With DFT-LDA, we obtain for LaPtAuGa2 (space group P4/nmm) (remark: doubtful: it includes the strain energy of another functional's geometry) a ΔE<sub>f</sub> of -0.88 eV/atom.